Computed values

* (110) IrAsTe surface (space group No. 198): r²SCAN+rVV10 surface energy per unit area 1.8 J/m^2
* (331) Heusler Co2MnGe surface: DFT (r2SCAN) surface energy per unit area 2.3 J/m^2